Simulation summary

With GFN1-xTB (tight binding), we obtain for hexagonal GaP (P6₃/mmc, hexagonal) an energy relative to zinc blende of 405.5 meV/atom.
Calculations on wurtzite ZnO (P63mc) with DFT-LDA yield an energy relative to zinc blende of -6.41 meV/atom.